First-principles data

Formula  Symmetry  System  Theory  Remark  γ_surf [J m⁻²]
O2 Pb1 Zn1  Pnnm, orthorhombic  (100) facet  r2SCAN  -  0.55
tin diselenide (SnSe2)  Pnma, orthorhombic  (101) facet  r2SCAN+rVV10  -  0.21
NiPtSi2  P21/m  (11-1) surface, no spin  r2SCAN  -  1.45
As2 Pd2 Sr1  I4/mmm, tetragonal  (103) facet  r2SCAN  -  0.62
C5 Ti1 W4  P-6m2, hexagonal  (20-23) facet  r2SCAN  -  3.61
YAg4Sn3Te8  R-3m  (02-21) surface  r2SCAN  -  0.34
S4 Si1 Tl2 Zn1  I-4, tetragonal  (301) facet  r2SCAN+rVV10  -  0.43
Na1 O3 Re1  P2_1/m, monoclinic  (100) facet  r2SCAN  -  0.54
Bi1 K1 Na11 Nb3 O16  Cm, monoclinic  (20-1) facet  r2SCAN  may be polar  0.80
lead aluminate (PbAl2O4)  Ama2, orthorhombic  (010) facet  r2SCAN  -  1.14
B2 O7 Si2  P321, trigonal  (10-13) facet  r2SCAN  perhaps lowered by a distortion  1.20
Cr2 Mn1 O5  Cmcm, orthorhombic  (110) facet  r2SCAN+rVV10  -  1.25
Mg1 Rh2 Sn2  P-3m1, trigonal  (10-10) facet  r2SCAN  -  1.18
Mg1 O2 Zn1  Pna2_1, orthorhombic  (210) facet  r2SCAN  -  1.34
SrBi2O6  P-31m  (0001) surface  r2SCAN  perhaps lowered by a distortion  1.49
YPdSb  Pnma  (100) surface  r2SCAN+rVV10  -  1.47